First-principles data

* Na4 Se4 Sn1 (space group P4̄2₁c): hybrid DFT (HSE06) optical dielectric constant 4.38, refractive index (RI) 2.09, linear birefringence 0.025, normal-incidence reflectivity from ε_∞ 0.125, α_el 30.1 Å³ per formula unit
* C1 O3 Rb2 (space group P2₁/c): hybrid DFT (HSE06) optical dielectric constant 2.29, refractive index (RI) 1.51, linear birefringence 0.099, normal-incidence reflectivity from ε_∞ 0.042, α_el 7.75 Å³ per formula unit
* Bi3 O5 (space group P1̄): hybrid DFT (HSE06) optical dielectric constant 5.47, refractive index (RI) 2.34, linear birefringence 0.205, normal-incidence reflectivity from ε_∞ 0.161, α_el 19.1 Å³ per formula unit
* Ag1 Mg2 O6 W1 (space group P1): r2SCAN and HSE06 optical dielectric constant 5.69, ε_ion 15.6, refractive index (RI) 2.39, linear birefringence 0.615, normal-incidence reflectivity from ε_∞ 0.168, α_el 16.6 Å³ per formula unit
* LaBiOS2 (space group P4/nmm): hybrid DFT (HSE06) optical dielectric constant 10.8, refractive index (RI) 3.28, linear birefringence 1.081, normal-incidence reflectivity from ε_∞ 0.284, α_el 20.7 Å³ per formula unit
* monoclinic double perovskite Sr₂YNbO₆: DFT (r2SCAN) optical dielectric constant 4.23, ε_ion 26.4, refractive index (RI) 2.06, linear birefringence 0.010, normal-incidence reflectivity from ε_∞ 0.119, α_el 17.4 Å³ per formula unit
* betaII-Li₂ZnSiO₄: hybrid DFT (HSE06) optical dielectric constant 2.77, refractive index (RI) 1.66, linear birefringence 0.061, normal-incidence reflectivity from ε_∞ 0.062, α_el 7.13 Å³ per formula unit
* KF·2H2O (space group Pmc21): hybrid DFT (HSE06) optical dielectric constant 1.86, refractive index (RI) 1.37, linear birefringence 0.012, normal-incidence reflectivity from ε_∞ 0.024, α_el 4.77 Å³ per formula unit; vs experiment: refractive index = 1.352 (at 589 nm)
* O10 Sn3 Ti2 (space group Cmm2): hybrid DFT (HSE06) optical dielectric constant 4.63, refractive index (RI) 2.15, linear birefringence 0.150, normal-incidence reflectivity from ε_∞ 0.133, α_el 22.4 Å³ per formula unit
* Cs3 H5 Zn1 (space group I4/mcm): hybrid DFT (HSE06) optical dielectric constant 3.04, refractive index (RI) 1.74, linear birefringence 0.025, normal-incidence reflectivity from ε_∞ 0.074, α_el 20.1 Å³ per formula unit
* C₅H₅N₂NaO₄ (space group P1̄): hybrid DFT (HSE06) optical dielectric constant 2.83, refractive index (RI) 1.68, linear birefringence 0.504, normal-incidence reflectivity from ε_∞ 0.065, α_el 15.7 Å³ per formula unit
* BaBiAlO4 (space group P21/m): hybrid DFT (HSE06) optical dielectric constant 3.41, refractive index (RI) 1.85, linear birefringence 0.027, normal-incidence reflectivity from ε_∞ 0.088, α_el 13.0 Å³ per formula unit